First-principles data

Calculations on HFeO2 [Pmn21, #31] with DFT-PBE yield a total magnetic moment per atom of 0.25 μ_B/atom. With DFT-PBE, we obtain for Y6ScInN8 (yttrium scandium indium nitride) [P2/m, #10] (+0.5% biaxial strain in the (001) plane) a maximum distance from N to its first-shell neighbors of 2.464 angstrom and an out-of-plane strain normal to (001) of -0.247 %. With MACE-MPA-0 (machine-learned potential), we obtain for Hf2ZrVO8 (hafnium zirconium vanadium oxide) [C2/m, #12] a bulk modulus of 241 GPa. With DFT-PBE, we obtain for InAl2N3 (indium aluminum nitride) [P3m1, #156] (remark: without LO-TO splitting) an ω_max(Γ) of 763 cm-1. With r2SCAN+rVV10, we obtain for KLaSn2O6 [P4/mmm] (-1% biaxial strain in the (110) plane) a cell volume per atom of 13.1 A^3/atom. With DFT-PBEsol, we obtain for Sc3InN4 (scandium indium nitride) [Cmmm, #65] (+2.4% biaxial strain in the (001) plane) a cell volume per atom of 11.9 A^3/atom. With DFT-PBEsol, we obtain for Rb2PbO3 (rubidium lead oxide) [Cmcm, #63] (remark: doubtful) a harmonic average of the effective mass of holes over crystal directions of 2.269 m_e. With DFT-PBE, we obtain for Pt3RuGe2Si2 [Pm, #6] (remark: doubtful: it includes the strain energy of another functional's geometry) a formation enthalpy of -0.53 eV/atom.